Simulation summary

DFT-PBEsol predicts that FePtNi6 [P4/mmm] has a net magnetization of 0.87 μB/atom.
DFT (LDA) predicts that cubic SrTiO3 [Pm-3m] (-1.5% uniaxial strain along [111]) has a static k value of 433.6. Experimentally, unstrained SrTiO3 (Pm-3m) has a static permittivity of 300 (microwave).
DFT-PBEsol predicts that Sc4N3F3 [C2] (+1% [100] uniaxial strain) has an electron effective mass m* of 1.83 m₀.
DFT-PBE gives Sn2CdSeTe2 [P3m1] a lowest optical phonon frequency at Γ (imaginary shown as negative) of 11.45 cm⁻¹.